First-principles data

1. Ta4Nb4MnFe in Cmmm, +2.4% uniaxial strain along [010]: vdW-DF-cx DOS near E_F (about ±0.2 eV) 0.780 states/eV per atom
2. LaAgIn2 in R3m, on the lattice of SrAgIn2: MS0 DOS near E_F (about ±0.2 eV) 0.670 states/eV per atom, mean Fermi speed 3.764 10⁵ m/s
3. Hf2PtH2 in I4/mmm: PBEsol DOS near E_F (about ±0.2 eV) 0.632 states/eV per atom, Voigt–Reuss–Hill shear modulus 41.62 GPa, modulus of elasticity (Hill average) 115.4 GPa, single-crystal elastic constant C11 210.2 GPa, single-crystal elastic constant C12 128.8 GPa, single-crystal elastic constant C13 156.4 GPa
4. TiZn2 in P-3m1, on the lattice of ScZn2: HSE06 DOS near E_F (about ±0.2 eV) 0.482 states/eV per atom
5. In2PtAg in P4/mmm: WC (remark: doubtful: it relaxed to a cell whose proportions differ from the given one's by over 8%) DOS near E_F (about ±0.2 eV) 0.322 states/eV per atom, mean Fermi speed 8.506 10⁵ m/s
6. Fe7Al2 in P-3m1: OFR2 DOS near E_F (about ±0.2 eV) 0.703 states/eV per atom, spin polarisation in the vicinity of the Fermi level -17.57 %, largest local spin magnetic moment μ_spin 2.358 Bohr magnetons
7. TaMnIrNi in Pmmm: PBEsol DOS near E_F (about ±0.2 eV) 0.845 states/eV per atom, mean Fermi speed 3.285 10⁵ m/s, spin polarisation in the vicinity of the Fermi level 8.57 %, Voigt–Reuss–Hill shear modulus 129.1 GPa, modulus of elasticity (Hill average) 327.2 GPa, largest local spin magnetic moment μ_spin 1.895 Bohr magnetons
8. HfTiP in P-62m: LDA DOS near E_F (about ±0.2 eV) 0.884 states/eV per atom